At the r²SCAN+D3(BJ) level, rhombohedral C1 N1 Zr3 (R3m) shows a density of states within about 0.4 eV of the Fermi level of 0.505 states/eV per atom. According to r²SCAN+rVV10, Cr substituting for V in Hf2VTe6 (P-1) (1 in 4) has a density of states within about 0.4 eV of the Fermi level of 0.368 states/eV per atom, a spin polarisation near the Fermi level of 42.35 %, a net spin moment of the cell of 7.771 μB and a largest spin moment on one atom of 3.244 μB. According to BEEF-vdW, lead-site aluminum in tetragonal Cd1 Pb2 S2 Se1 (I4/mmm) (sublattice concentration 1/10) has a density of states within about 0.4 eV of the Fermi level of 0.169 states/eV per atom. At the DFT (PBEsol) level, iridium-site palladium (14-fold site) in rhombohedral intermetallic Zr3Ir4 (R-3) (sublattice concentration 1/16) shows a density of states within about 0.4 eV of the Fermi level of 0.583 states/eV per atom. According to DFT-LDA, a neutral missing titanium atom (site 2 of 3) in orthorhombic intermetallic Ti3TaAl8 (Amm2) (36 atoms per supercell) has a density of states within about 0.4 eV of the Fermi level of 0.477 states/eV per atom. According to DFT-LDA, neutral silver on the silicon site in trigonal Ag2 La2 Si1 Sn1 (P3m1) (24 atoms per supercell) (remark: doubtful: the cells may differ in a second way, such as a distortion that only some of them made, so their differences needn't come from the stated change) has a density of states within about 0.4 eV of the Fermi level of 0.524 states/eV per atom. According to r²SCAN+D3(BJ)-ATM, nitrogen-site hydrogen in cubic titanium gallium nitride (Ti7GaN2) (Fm-3m) (sublattice concentration 1/8) (remark: doubtful: the average over energy may be far from the value at the Fermi level itself, and can even change the other way) has a density of states within about 0.4 eV of the Fermi level of 0.820 states/eV per atom. At the BEEF-vdW level, Hf3Ge2 (P4/mbm) shows a density of states within about 0.4 eV of the Fermi level of 0.665 states/eV per atom.